First-principles data

Crystal, Symmetry, Case, Method, Density of states within about 0.4 eV of the Fermi energy [states/eV per atom], Spin polarization near EF [%], Largest single-site spin moment (m_max) [μ_B], Strain energy per atom [meV/atom], Mean biaxial stress (tension positive) [GPa]
Fe9Pt2Pd, P4/mmm, +3% biaxial strain in the (100) plane, PBE, 1.027, -57.05, 2.810, 0.194, 0.189